[r²SCAN] calcium gallium tin nitride Ca2GaSnN (P21/m): D(EF) = 0.090 per eV per atom
[r²SCAN] MgZnSn2 (P4/mmm): zinc 3d density of states at the Fermi energy per eV per zinc atom = 0.008, tin 5s density of states at the Fermi energy per eV per tin atom = 0.079, tin 5p density of states at the Fermi energy per eV per tin atom = 0.43
[r²SCAN] ordered ZnSe0.8S0.2 (R3m): mh* (ab plane) = 0.59 m_e, m*h,∥c = 3.9 m_e
[r²SCAN+rVV10] lithium neptunium plutonium bromide Li2NpPuBr8 (P-1): average electron effective mass = 17.00 m_e
[r²SCAN] Sc4Ni2Rh intermetallic (R-3m): ρλ figure of merit along the worst transport axis = 18.8 ×10⁻¹⁶ Ω m²
[r²SCAN] Li5SiN3 (C2/c): energy offset between the first and second valence bands = 0.04 eV
[r²SCAN+U+rVV10] Li6CrI8 (I4/mmm): nearest-neighbour Cr–I distance = 2.80 Å, nearest-neighbour Li–I distance = 2.95 Å
[r²SCAN+U] FeSb3(PO4)4 (Pm): electron effective mass for density of states calculations = 23 m_e, electron effective density of states (Nc) at 300 K = 2.8e+21 cm⁻³, energy separation to the next conduction band of the same spin = 0.03 eV, effective mass of holes = 1.5 m_e, valence band DOS mass = 3.2 m_e, effective density of states at the valence band edge at 300 K = 1.5e+20 cm⁻³